Calculated properties

α-quartz SiO<sub>2</sub>(10-10) surface with 7.6 vicinal Si-OH groups per nm², etch step (*O)2SiF2 + HF(g) + H2O(g) → (*O)SiF3 + *OH + H2O(g) (HF breaking the Si-O back bond, with H2O as the proton's relay; once the site has reacted with 1 HF), supercell cross-section 1.31 nm²
functional: HSE06-D3(BJ)//r2SCAN+rVV10 with a ωB97M-V cluster correction
remark: r2SCAN+rVV10 missed its lab check on barriers; a lower path may exist
forward barrier from the adsorbed state: 1.21 eV
transition-state energy minus the sum of the isolated reactant energies: 0.02 eV
E<sub>a</sub>,rev (from adsorbed products): 0.27 eV